Within DFT (LDA), MgBe2As2 (P-3m1) (on the lattice of MgBe2P2) is found to have an average nearest-neighbour interatomic distance of 2.284 Å and a ⟨d⟩ from the As site to its 4 NNs of 2.209 Å.

TaWC2 (R-3m) ((10-10) plane strained biaxially by -4.5%, remaining dimensions unchanged) was studied in DFT-PBE, where its average nearest-neighbour interatomic distance equals 2.127 Å, its shortest W–neighbor distance in the first coordination shell equals 2.122 Å and its longest center-to-vertex distance in the W coordination polyhedron equals 2.171 Å.

Within DFT-PBE, Cs4BiTaF12 (P-3m1) (ε = -3% along [1-100], all other strain components zero) is found to have an average nearest-neighbour interatomic distance of 2.295 Å, a shortest Cs–neighbor distance in the first coordination shell of 2.839 Å and a longest center-to-vertex distance in the Cs coordination polyhedron of 3.360 Å.

SnSiO4 (Cmmm) (shear strain of +3% between the [010] and [100] directions) was studied in DFT-PBEsol, where its average nearest-neighbour interatomic distance equals 1.840 Å, its shortest Sn–neighbor distance in the first coordination shell equals 2.020 Å and its longest center-to-vertex distance in the Sn coordination polyhedron equals 2.080 Å.

Ga4Se3Te3 (P2/m) (constrained to the Al4Se3Te3 lattice) was studied in PBE+D3(BJ), where its average nearest-neighbour interatomic distance equals 2.618 Å and its ⟨d⟩ from the Ga site to its 6 NNs equals 2.735 Å.

Within DFT-PBE, RbCdF3 (Pm-3m) ((110) plane strained biaxially by -2.25%, remaining dimensions unchanged) is found to have an average nearest-neighbour interatomic distance of 2.393 Å, a shortest Cd–neighbor distance in the first coordination shell of 2.201 Å and a longest center-to-vertex distance in the Cd coordination polyhedron of 2.226 Å.

Within PBE+D3(BJ), PtMoTeO8 (P3m1) (constrained to the ZrMoTeO8 lattice) is found to have an average nearest-neighbour interatomic distance of 1.828 Å and a ⟨d⟩ from the Pt site to its 6 NNs of 1.992 Å.

Within DFT-PBEsol, a free-standing 2D crystal of ZrPbS2Se2 is found to have an average nearest-neighbour interatomic distance of 2.600 Å, a thickness d from the bottommost to the topmost atom of 3.217 Å, a lattice parameter along the a axis of 3.693 Å, a cell length b of 6.707 Å and a ⟨d⟩ from the Pb site to its 6 NNs of 2.812 Å.

LaLuTa2O8 (P2) (constrained to the YLuTa2O8 lattice) was studied in DFT-PBE, where its average nearest-neighbour interatomic distance equals 1.983 Å and its ⟨d⟩ from the La site to its 8 NNs equals 2.443 Å.

Within DFT (LDA), GeSiS2Se2 (C2) (ε = +1% along [001], all other strain components zero) is found to have an average nearest-neighbour interatomic distance of 2.198 Å, a shortest Ge–neighbor distance in the first coordination shell of 2.242 Å and a longest center-to-vertex distance in the Ge coordination polyhedron of 2.357 Å.

Within DFT-PBE, PdZrP2 (P4/nmm) (on the lattice of NiZrP2) is found to have an average nearest-neighbour interatomic distance of 2.541 Å and a ⟨d⟩ from the Pd site to its 8 NNs of 2.513 Å.

A sheet of HfSn2Te3S2Se (+1% biaxial strain in its plane) was studied in DFT-PBE, where its average nearest-neighbour interatomic distance equals 2.690 Å, its thickness d from the bottommost to the topmost atom equals 3.522 Å, its shortest Sn–neighbor distance in the first coordination shell equals 2.601 Å and its longest center-to-vertex distance in the Sn coordination polyhedron equals 3.140 Å.

Within DFT-PBEsol, VTi3Si3Ge (Pm) (constrained to the ZrTi3Si3Ge lattice) is found to have an average nearest-neighbour interatomic distance of 2.531 Å and a ⟨d⟩ from the V site to its 7 NNs of 2.656 Å.

Within DFT-PBEsol, a free-standing 2D crystal of CdO is found to have an average nearest-neighbour interatomic distance of 2.200 Å, a thickness d from the bottommost to the topmost atom of 0.000 Å, a lattice parameter along the a axis of 3.111 Å and a ⟨d⟩ from the Cd site to its 4 NNs of 2.200 Å.

SnSi3Ge4 (Amm2) ((001) plane strained biaxially by +2.4%, remaining dimensions unchanged) was studied in DFT-r2SCAN, where its average nearest-neighbour interatomic distance equals 2.462 Å, its shortest Ge–neighbor distance in the first coordination shell equals 2.415 Å and its longest center-to-vertex distance in the Ge coordination polyhedron equals 2.621 Å.

WO3 (Im-3) (shear strain of +5.4% between the [001] and [110] directions) was studied in DFT-PBE, where its average nearest-neighbour interatomic distance equals 1.917 Å, its shortest O–neighbor distance in the first coordination shell equals 1.917 Å and its longest center-to-vertex distance in the O coordination polyhedron equals 1.919 Å.

NbWCo4 (P-6m2) (shear strain of +2.4% between the [0001] and [1-100] directions) was studied in DFT-r2SCAN, where its average nearest-neighbour interatomic distance equals 2.446 Å, its shortest W–neighbor distance in the first coordination shell equals 2.665 Å and its longest center-to-vertex distance in the W coordination polyhedron equals 2.903 Å.

AgCrS2 (R3m) (+1.5% uniaxial strain along [1-100], other dimensions held) was studied in DFT-PBEsol, where its average nearest-neighbour interatomic distance equals 2.382 Å, its shortest S–neighbor distance in the first coordination shell equals 2.361 Å and its longest center-to-vertex distance in the S coordination polyhedron equals 2.662 Å.

A free-standing 2D crystal of VHfS2Se2 (biaxially strained in plane by +1%) was studied in DFT-PBE, where its average nearest-neighbour interatomic distance equals 2.490 Å, its thickness d from the bottommost to the topmost atom equals 3.287 Å and its shortest V–neighbor distance in the first coordination shell equals 2.420 Å.

SrPbSn (P6_3/mmc) (constrained to the SrGaSn lattice) was studied in DFT-PBEsol, where its average nearest-neighbour interatomic distance equals 2.964 Å and its ⟨d⟩ from the Pb site to its 7 NNs equals 3.106 Å.

Al2AsSb (P-4m2) (+2% uniaxial strain along [110], other dimensions held) was studied in DFT-PBEsol, where its average nearest-neighbour interatomic distance equals 2.550 Å, its shortest Sb–neighbor distance in the first coordination shell equals 2.644 Å and its longest center-to-vertex distance in the Sb coordination polyhedron equals 2.644 Å.

V3Sn (P63/mmc) (on the lattice of Ti3Sn) was studied in DFT-PBEsol, where its average nearest-neighbour interatomic distance equals 2.608 Å and its ⟨d⟩ from the V site to its 12 NNs equals 2.885 Å.

KTi2TaO6 (P4mm) (constrained to the KSc2TaO6 lattice) was studied in DFT-PBE, where its average nearest-neighbour interatomic distance equals 2.010 Å and its average Ti-site bond length (first coordination sphere) equals 2.038 Å.

Mo2SSe2Te (P3m1) (+2.25% shear strain between [11-20] and [0001]) was studied in PBE+D3(BJ), where its average nearest-neighbour interatomic distance equals 2.520 Å, its shortest Te–neighbor distance in the first coordination shell equals 2.696 Å and its longest center-to-vertex distance in the Te coordination polyhedron equals 2.700 Å.

InAl7N8 (P4/mmm) (+3% biaxial strain in the (001) plane, other dimensions held) was studied in DFT-PBEsol, where its average nearest-neighbour interatomic distance equals 2.001 Å, its shortest In–neighbor distance in the first coordination shell equals 2.142 Å and its longest center-to-vertex distance in the In coordination polyhedron equals 2.343 Å.

TiVSiGe (Pmm2) (+3.6% biaxial strain in the (001) plane, other dimensions held) was studied in DFT-PBE, where its average nearest-neighbour interatomic distance equals 2.663 Å, its shortest Ge–neighbor distance in the first coordination shell equals 2.653 Å and its longest center-to-vertex distance in the Ge coordination polyhedron equals 2.891 Å.

Cs3RbPt2Cl12 (P-4m2) (shear strain of +6.75% between the [001] and [100] directions) was studied in DFT-PBE, where its average nearest-neighbour interatomic distance equals 2.635 Å, its shortest Pt–neighbor distance in the first coordination shell equals 2.349 Å and its longest center-to-vertex distance in the Pt coordination polyhedron equals 2.355 Å.

Within DFT-PBEsol, Ba2Si3Ge (Imm2) (+3% uniaxial strain along [010], other dimensions held) is found to have an average nearest-neighbour interatomic distance of 2.685 Å, a shortest Si–neighbor distance in the first coordination shell of 2.338 Å and a longest center-to-vertex distance in the Si coordination polyhedron of 2.558 Å.

Within DFT-PBEsol, Hf4CN (I-4m2) ((001) plane strained biaxially by -2.25%, remaining dimensions unchanged) is found to have an average nearest-neighbour interatomic distance of 2.190 Å, a shortest C–neighbor distance in the first coordination shell of 2.191 Å and a longest center-to-vertex distance in the C coordination polyhedron of 2.225 Å.

SrCd2As2 (P-3m1) (ε = +3% along [1-100], all other strain components zero) was studied in DFT-PBEsol, where its average nearest-neighbour interatomic distance equals 2.819 Å, its shortest Cd–neighbor distance in the first coordination shell equals 2.731 Å and its longest center-to-vertex distance in the Cd coordination polyhedron equals 2.814 Å.

MnNi2Ge (Fm-3m) (constrained to the MnNi2Sb lattice) was studied in DFT-PBEsol, where its average nearest-neighbour interatomic distance equals 2.583 Å and its ⟨d⟩ from the Ge site to its 8 NNs equals 2.583 Å.

MoO3 (Cmcm) (shear strain of +1.2% between the [100] and [001] directions) was studied in rev-vdW-DF2, where its average nearest-neighbour interatomic distance equals 1.802 Å, its shortest Mo–neighbor distance in the first coordination shell equals 1.679 Å and its longest center-to-vertex distance in the Mo coordination polyhedron equals 1.679 Å.